## NiGaSi2O6 [R3]
PBEsol results
average DOS within approximately ±0.2 eV of the Fermi level: 0.509 states/eV per atom
degree of spin polarisation around E_F: -96.22 %
maximum atom-resolved spin moment: 0.998 Bohr magnetons